tantalum chromium sulfide (TaCr3S8) (R-3m), magnetic configuration: parallel | PBEsol+SOC | density of states within about 0.4 eV of the Fermi energy: 0.528 states/eV per atom | largest local magnetic moment (spin contribution): 2.350 μB | largest single-atom μ_orb (magnitude): 0.026 μB
tantalum molybdenum selenide (TaMo3Se8) (P-6m2), +1.6% biaxial strain parallel to (0001), zero out-of-plane strain | GFN1-xTB (tight binding) (remark: doubtful: it relaxed to a cell whose proportions differ from the given one's by over 8%) | density of states within about 0.4 eV of the Fermi energy: 0.340 states/eV per atom | strain-induced change in total energy: 5.134 meV per atom | mean biaxial stress (tension positive): 2.453 GPa
Mn4CuTe8 (F-43m) | DFT (PBEsol) | density of states within about 0.4 eV of the Fermi energy: 0.711 states/eV per atom | near-EF spin polarization: -18.50 % | modulus of rigidity (Hill average): 19.29 GPa | Young's modulus (Voigt–Reuss–Hill average): 49.70 GPa | c11: 65.98 GPa | c12: 25.60 GPa
Sn6Ge5Si (P3m1) | DFT (PBEsol) | density of states within about 0.4 eV of the Fermi energy: 0.190 states/eV per atom
Zr3Ta5N8 (Amm2) | r2SCAN meta-GGA | density of states within about 0.4 eV of the Fermi energy: 0.329 states/eV per atom | modulus of rigidity (Hill average): 190.0 GPa | Young's modulus (Voigt–Reuss–Hill average): 474.8 GPa | Hill-averaged Poisson ratio: 0.250 | isotropic aggregate VP: 6.862 km s⁻¹ | speed of sound (shear waves, polycrystal): 3.963 km s⁻¹
MnCr3Pt12 (Im-3m) | DFT (PBEsol) | density of states within about 0.4 eV of the Fermi energy: 1.065 states/eV per atom | near-EF spin polarization: 56.56 % | modulus of rigidity (Hill average): 104.8 GPa | Young's modulus (Voigt–Reuss–Hill average): 277.1 GPa | c11: 367.3 GPa | c12: 207.2 GPa
lutetium dodecaboride (LuB12) (Fm-3m) | DFT (PBEsol) (remark: doubtful) | density of states within about 0.4 eV of the Fermi energy: 0.074 states/eV per atom
In4SbAs3Ge4S4 (R3m), on the lattice of In4SbAs3Sn4S4 | DFT-LDA | density of states within about 0.4 eV of the Fermi energy: 0.109 states/eV per atom
LuY7C3N (R3m), under an applied pressure of 1.5 GPa | r2SCAN meta-GGA | density of states within about 0.4 eV of the Fermi energy: 0.665 states/eV per atom
intermetallic YSc3Ru6Ni2 (R3m) | SOGGA11 | density of states within about 0.4 eV of the Fermi energy: 0.896 states/eV per atom
Ti8GaN4 (I4/m) | r2SCAN meta-GGA | density of states within about 0.4 eV of the Fermi energy: 0.512 states/eV per atom
intermetallic Ni12AlAgCu2 (P-1), +1.5% (010) biaxial strain | DFT (PBEsol) | density of states within about 0.4 eV of the Fermi energy: 1.325 states/eV per atom | near-EF spin polarization: -41.59 % | largest local magnetic moment (spin contribution): 0.486 μB | strain-induced change in total energy: 3.908 meV per atom | mean biaxial stress (tension positive): 3.645 GPa
niobium molybdenum telluride (NbMoTe4) (P-3m1), +2% (0001) biaxial strain | r2SCAN+rVV10 | density of states within about 0.4 eV of the Fermi energy: 0.430 states/eV per atom | mean biaxial stress (tension positive): 2.600 GPa
lead tin mercury selenide (PbSn4HgSe6) (P2/m) | r2SCAN meta-GGA | density of states within about 0.4 eV of the Fermi energy: 0.223 states/eV per atom
tungsten selenide (W2Se) (C2/m), in the Nb2Se lattice | OFR2 | density of states within about 0.4 eV of the Fermi energy: 0.563 states/eV per atom
Ag2MgTeSe4 (Imma), +1% biaxial strain parallel to (010), zero out-of-plane strain | HSE06 hybrid DFT | density of states within about 0.4 eV of the Fermi energy: 0.141 states/eV per atom
copper germanium telluride (Cu2GeTe3) (Fdd2) | r2SCAN meta-GGA | density of states within about 0.4 eV of the Fermi energy: 0.216 states/eV per atom | structural energy difference relative to the Cc form: 1.94 meV per atom
magnesium ruthenium oxide (MgRuO4) (I41/a) | DFT (PBEsol) | density of states within about 0.4 eV of the Fermi energy: 0.535 states/eV per atom | near-EF spin polarization: 14.57 % | largest local magnetic moment (spin contribution): 0.417 μB
6H-barium ruthenate | r2SCAN meta-GGA | density of states within about 0.4 eV of the Fermi energy: 0.646 states/eV per atom
tantalum cobalt telluride (TaCoTe5) (Cmcm) | r2SCAN+rVV10 | density of states within about 0.4 eV of the Fermi energy: 0.479 states/eV per atom
tantalum niobium carbide (TaNb5C6) (Amm2), in the TaNb5N6 lattice | DFT (PBEsol) | density of states within about 0.4 eV of the Fermi energy: 0.697 states/eV per atom
ZnAg2SiS2Te2 (Fmm2) | DFT (PBEsol) | density of states within about 0.4 eV of the Fermi energy: 0.078 states/eV per atom
intermetallic Co5Pb (Cmmm), FM state | DFT (PBEsol) | density of states within about 0.4 eV of the Fermi energy: 1.230 states/eV per atom | near-EF spin polarization: -53.34 % | largest local magnetic moment (spin contribution): 1.496 μB
C12H8N2Te4 (P-1), under an applied pressure of 0.5 GPa | DFT-LDA | density of states within about 0.4 eV of the Fermi energy: 0.096 states/eV per atom